First-principles data

compound; symmetry; case; theory; remark; calculated band gap [eV]; experiment
HgNa₂Te₂; Ibam, No. 72; -; HSE06; -; 1.21; -
Ba₂PBr; R3̄m, No. 166; -; r2SCAN+rVV10; -; 1.40; -
W₂NaRb₃O₈; P3̄m1, No. 164; -; G0W0 with spin-orbit coupling; -; 7.71; -
Ca2Ni3; Cmce; -; r²SCAN; -; 0.00; -
Sr2Ta2O7; Cmcm; start: r²SCAN; GW (G0W0@r2SCAN); -; 5.07; band gap 4.6 eV (powder)
RuSeS; P2₁3, No. 198; -; r²SCAN; -; 0.65; -
MoErSr₂O₆; P2₁/c, No. 14; -; HSE06; 4f levels left out; 1.21; -
Sn₂Ni₂NbSc; I4̄2d, No. 122; -; DD-RSH-CAM with spin-orbit coupling; -; 0.40; -